Computed values

Pd3Co3Si2Ge in Pm by LDA (remark: doubtful: it includes the strain energy of another functional's geometry) -> enthalpy of formation -0.43 eV per atom
CuAgBrI in R3m by MACE-MPA-0 (machine-learned potential) -> enthalpy of formation -0.39 eV per atom
orthorhombic NbCrO2S2 in #65 by LDA (remark: doubtful: it includes the strain energy of another functional's geometry) -> enthalpy of formation -1.71 eV per atom
orthorhombic ordered Cd0.75Zn0.25Se in #26 by r²SCAN -> enthalpy of formation -0.77 eV per atom